According to PBEsol on HSE06 geometries, the Ti<sub>Hf</sub>-V<sub>O</sub> complex in HfO<sub>2</sub> (hafnium oxide) in No. 29 (charge -1, spin 1/2, on the O site with 4 Hf at a mean 2.18 Å, about C1 symmetry, nucleus: Hf with 6 O at 2.05 to 2.22 Å, 3.35 Å from the atom with the most spin, mean of 2 alike) (remark: hardly checked against measurements for such a metal; the electron may be partly the host's own; the isotropic part lacks core polarization) has an isotropic ¹⁷⁷Hf hyperfine coupling a of -14.2 MHz and an axial ¹⁷⁷Hf hyperfine coupling b (A∥ = a + 2b) of -1.23 MHz.